First-principles data

Within PBEsol, MnNi5 (space group Cmmm, No. 65) (on the lattice of TaNi5) is found to have an electronic density of states near the Fermi level (within about 0.2 eV) of 1.149 states/eV per atom, a spin polarisation in the vicinity of the Fermi level of -35.69 % and a highest spin magnetic moment among all atomic sites of 3.266 Bohr magnetons.
Within vdW-DF-cx, Y2Co2RhGe (space group C2/m, No. 12) is found to have an electronic density of states near the Fermi level (within about 0.2 eV) of 0.858 states/eV per atom.
Within WC, LaHf2Al4 (space group I4/mmm, No. 139) is found to have an electronic density of states near the Fermi level (within about 0.2 eV) of 0.929 states/eV per atom.
Within r²SCAN, NbCdGa2 (space group P4/mmm) (on the lattice of HfCdGa2) is found to have an electronic density of states near the Fermi level (within about 0.2 eV) of 0.571 states/eV per atom and a Fermi-surface average of v_F of 4.769 10⁵ m/s.
Ni2ScGe2 (space group I4/mmm) was studied in PBEsol, where its electronic density of states near the Fermi level (within about 0.2 eV) equals 0.785 states/eV per atom, its VRH shear modulus G equals 44.11 GPa, its Young's modulus (Voigt–Reuss–Hill average) equals 119.5 GPa, its stiffness matrix element C11 equals 183.0 GPa, its stiffness matrix element C12 equals 83.65 GPa and its stiffness matrix element C13 equals 127.3 GPa.
Within PBEsol, Ga2AlAsSb2 (space group P3m1) is found to have an electronic density of states near the Fermi level (within about 0.2 eV) of 0.038 states/eV per atom.
Within LDA, Ni5Cu (space group P4/mmm) (on the lattice of Ni5Ag) is found to have an electronic density of states near the Fermi level (within about 0.2 eV) of 1.682 states/eV per atom, a spin polarisation in the vicinity of the Fermi level of -76.31 % and a highest spin magnetic moment among all atomic sites of 0.638 Bohr magnetons.
Y2Ir2Cu (space group Immm, No. 71) was studied in LAK, where its electronic density of states near the Fermi level (within about 0.2 eV) equals 0.552 states/eV per atom.
Within r²SCAN, BaIrSiO6 (space group P312, No. 149) (+1% uniaxial strain along [11-20]) is found to have an electronic density of states near the Fermi level (within about 0.2 eV) of 0.199 states/eV per atom, a spin polarisation in the vicinity of the Fermi level of 63.47 %, a highest spin magnetic moment among all atomic sites of 1.262 Bohr magnetons, a strain energy per atom of 0.691 meV atom⁻¹ and a uniaxial stress (+ tensile, − compressive) of 1.600 GPa.
Nb4Mn (space group I4/m, No. 87) (+3% biaxial strain in the (001) plane) was studied in MS-PBEl, where its electronic density of states near the Fermi level (within about 0.2 eV) equals 0.873 states/eV per atom.
Within rVV10, ZrTiTe6 (space group Pm, No. 6) is found to have an electronic density of states near the Fermi level (within about 0.2 eV) of 0.330 states/eV per atom.
Ta2VC (space group P63/mmc, No. 194) was studied in WC, where its electronic density of states near the Fermi level (within about 0.2 eV) equals 1.077 states/eV per atom.
GeTe (germanium telluride) (space group P63/mmc, No. 194) was studied in LDA, where its electronic density of states near the Fermi level (within about 0.2 eV) equals 0.174 states/eV per atom and its Fermi-surface average of v_F equals 6.149 10⁵ m/s.
WMoIrCo (space group Pmmm, No. 47) (+2.4% biaxial strain in the (001) plane) was studied in r²SCAN, where its electronic density of states near the Fermi level (within about 0.2 eV) equals 0.506 states/eV per atom, its Fermi-surface average of v_F equals 6.097 10⁵ m/s, its strain energy per atom equals 26.36 meV atom⁻¹ and its half-trace of the in-plane stress tensor (compression negative) equals 12.17 GPa.
La2PdCuGe2 (space group P-6m2) was studied in HSE06, where its electronic density of states near the Fermi level (within about 0.2 eV) equals 0.351 states/eV per atom, its VRH shear modulus G equals 39.40 GPa, its Young's modulus (Voigt–Reuss–Hill average) equals 102.3 GPa, its stiffness matrix element C11 equals 153.5 GPa, its stiffness matrix element C12 equals 78.55 GPa and its stiffness matrix element C13 equals 49.53 GPa.
Within optB86b-vdW, ZrTaV2Ge2 (space group P4mm) is found to have an electronic density of states near the Fermi level (within about 0.2 eV) of 0.432 states/eV per atom.
WMoVCrC2 (space group P4mm) (on the lattice of NbMoVCrC2) was studied in HSEsol, where its electronic density of states near the Fermi level (within about 0.2 eV) equals 0.378 states/eV per atom.
Within LDA, WZr2TiN2 (space group Amm2, No. 38) is found to have an electronic density of states near the Fermi level (within about 0.2 eV) of 0.588 states/eV per atom.
TaPt (space group P4/nmm, No. 129) was studied in LDA, where its electronic density of states near the Fermi level (within about 0.2 eV) equals 0.483 states/eV per atom and its Fermi-surface average of v_F equals 5.135 10⁵ m/s.
TaFe4Pd (space group F-43m, No. 216) was studied in HISS, where its electronic density of states near the Fermi level (within about 0.2 eV) equals 0.484 states/eV per atom, its spin polarisation in the vicinity of the Fermi level equals -4.87 % and its highest spin magnetic moment among all atomic sites equals 3.075 Bohr magnetons.
VB (space group I41/amd) was studied in PBEsol, where its electronic density of states near the Fermi level (within about 0.2 eV) equals 0.334 states/eV per atom.
Within LDA (VWN), ZrSbSe (space group Immm, No. 71) is found to have an electronic density of states near the Fermi level (within about 0.2 eV) of 0.202 states/eV per atom.
Within optB86b-vdW, Pd2Al (space group Cmc21, No. 36) is found to have an electronic density of states near the Fermi level (within about 0.2 eV) of 0.320 states/eV per atom.
NbPt2SSe5 (space group P3m1, No. 156) was studied in HSE06, where its electronic density of states near the Fermi level (within about 0.2 eV) equals 0.164 states/eV per atom.